DFT results

- BaMg2Sn2 (space group P4/nmm), r2SCAN structure: r2SCAN + Boltzmann transport with a constant mean free path (remark: not checked against measurements) three-axis average of the transverse orbital MR at a field-mean free path product of 100 T nm 3.9 %, three-axis average of the transverse orbital MR at a field-mean free path product of 1000 T nm 120 %, longitudinal orbital magnetoresistance Δρ/ρ at Bℓ = 100 T nm, averaged over three axes 0.88 %, longitudinal orbital magnetoresistance Δρ/ρ at Bℓ = 1000 T nm, averaged over three axes 7.3 %
- Mo (110), bare, reaction MoOCl4 → MoCl4* + O* at a full inhibitor layer of butylphosphonic acid (bound by BuPO3H2 → PC4H10O3* + ½ H2; 5.9 per nm²), 1.54 nm² of surface per supercell: r2SCAN+rVV10 (remark: not checked against measurements; its electronic state is in doubt; other bonds change too; the inhibitors move aside, over an unknown barrier; the top may be a constrained point on the way into the layer) energy of the transition state with respect to the separated reactants 6.39 eV, inhibitor-induced shift in transition-state energy (inhibited minus uninhibited surface, each at its best site) 12.67 eV
- Pt(CH3)2(CO)2(a) + H(a) → Pt(CH3)(CO)2(a) + CH4(a) step at the silicon-terminated (011) plane of PtSi (indexed with b < a < c): rev-vdW-DF2 Pt-C bond length in the transition state (breaking bond) 2.34 Å, d_TS(C-H), forming bond 1.61 Å, ν_imag of the transition state (magnitude, slab frozen) 1094 cm^-1, total net Bader charge of the adsorbed species in the TS geometry -0.72 e, ΔE_ZPE‡ for the forward reaction -0.05 eV
- β-silicon nitride (space group P63/m), Si-B pair (Si_N–B_Si), most stable geometry for each charge state: HSE06 (remark: not checked against measurements) ΔE_f (q = +2, E_F = E_VBM) at a hydrostatic volume change ΔV/V_0 = -1.5% 110 meV, ΔE_f (q = +2, E_F = E_VBM) at a hydrostatic volume change ΔV/V_0 = +1.5% -118 meV, ΔE_form (-2% biaxial strain, (001) plane, q = +2, E_F at VBM) 622 meV, ΔE_form (+2% biaxial strain, (001) plane, q = +2, E_F at VBM) -760 meV, formation energy at -1% strain under [100] uniaxial stress relative to the unstrained crystal, charge state +2, energetically most favourable orientation, Fermi level at the valence band maximum -38 meV, formation energy at +1% strain under [100] uniaxial stress relative to the unstrained crystal, charge state +2, energetically most favourable orientation, Fermi level at the valence band maximum -174 meV
- amorphous SiO2 with a methylated surface, used as a model of SiOCH, having 2.8 Si-CH3 and 1.4 OH per square nanometer, tricarbonyl(trimethylenemethane)ruthenium adsorbed on a full inhibitor layer of (dimethylamino)dimethyl(3,3,3-trifluoropropyl)silane (bound by SiMe2(C2H4CF3)(NMe2) + H* → SiC5H10F3* + C2H7N; 0.7 per nm²), lateral cell area 1.45 nm², under 10 Pa of gas: transition-state theory on ωB97M-V//r2SCAN+rVV10 (remark: not checked against measurements; one patch of a glass that a learned potential made; the slab may have a lower form; with estimated vibrations) log10 of the equilibrium fractional coverage of the molecular (non-dissociated) precursor state at 250 °C, ignoring its reactions -8.4
- InAs (F-43m) with 6.25% of the As atoms replaced by Bi (1.1×10²¹ cm⁻³), periodic doping, neutral charge state, lattice vectors held at pristine r2SCAN+rVV10 values, SOC off: HSE06 on r2SCAN geometries (remark: not checked against measurements) M_rms·V_cell for dopant scattering of electrons (q = 1.03 Å⁻¹, states 1.19 eV from E_c) 27 eV Å³
- bare Rh(111), surface Rh atom (bonded to 9 Rh, and to O of the adsorbate; 0.1 Å above the adsorbate-free surface's top heavy atom) beside reacted HCOOH (split into CHO2 (on Rh) and H (on Rh)), coverage 1.01 per nm²: r2SCAN on r2SCAN+rVV10 geometries (remark: other products may be lower) ground-state QTAIM charge of Rh 0.17 e, Bader atomic charge q(Rh) in the core-hole final state, hole charge counted 0.03 e
- zinc blende AlN with Sb on 25% of the cation sites, stress-free, one quasi-random Al36Sb12N48 cell: PBEsol (remark: not checked against measurements) ΔE relative to wurtzite 40.6 meV per formula unit
- an O vacancy near the interface of amorphous Al2O3 on amorphous InGaZn4O7, 0.2 Å into the amorphous InGaZn4O7 from interface 2, total charge +1, reaction: H in the O vacancy → the vacancy + H on a nearby anion: HISS + transition-state theory with a kT/h prefactor (remark: one path at one site in one model; may include a change elsewhere in the stack; the end differs between HSE06 and r2SCAN; not checked against measurements) log10 of the backward rate constant in s⁻¹, including ZPE correction, at 125 °C -12.2, log10 of the backward rate constant in s⁻¹, including ZPE correction, at 400 °C -1.7
- platinum digermanide (space group Pnnm), r2SCAN cell and atomic positions, with b > a > c: r2SCAN + Boltzmann transport with a constant relaxation time (remark: this method missed its lab check on Hall coefficients for a constant mean free path) ordinary Hall coefficient for B ∥ a and ω_cτ ≪ 1 at 295 K (R_H < 0 for electrons) 6.91 ×10⁻¹⁰ m³/C, ordinary Hall coefficient for B ∥ b and ω_cτ ≪ 1 at 295 K (R_H < 0 for electrons) 4.52 ×10⁻¹⁰ m³/C, low-field ordinary Hall coeff. (295 K, B ∥ c, n-type negative) 4.87 ×10⁻¹⁰ m³/C, ordinary ⟨R_H⟩ (295 K, B → 0, orientation average) 5.44 ×10⁻¹⁰ m³/C
- the reaction Al(CH3)* → Al* + CH3* on Ru(10-11): optB88-vdW//rev-vdW-DF2 (remark: the same calculation in rev-vdW-DF2 missed its lab check) E_TS − E_IS, with the adsorbed reactant as initial state 0.66 eV
- monoclinic HfO2 (space group P21/c), C on O's site, on the O site with 3 Hf neighbours at a mean 2.08 Å, net spin 0 μB at charge +2 and 1 μB at charge +1, in a metastable form at charge +2: HSE06 (remark: one charge is never the lowest (negative U); the spin is unsure; a lower electronic state was found; such values missed their lab check) lattice relaxation energy in charge state +2, starting from the relaxed structure of charge state +1 1.25 eV, HR factor, q = +2, starting at the q = +1 geometry 31, ħΩ (charge +2, +2/+1 configuration coordinate) 35 meV, lattice relaxation energy in charge state +1, starting from the relaxed structure of charge state +2 1.23 eV, HR factor, q = +1, starting at the q = +2 geometry 32, ħΩ (charge +1, +2/+1 configuration coordinate) 33 meV